Computed values

[MS-B86bl] W2Ru5Ni in No. 38: theoretical band gap = 0.0 eV
[DFT-r2SCAN] MoW2Ge in Ama2, on the lattice of MoCr2Ge: theoretical band gap = 0.0 eV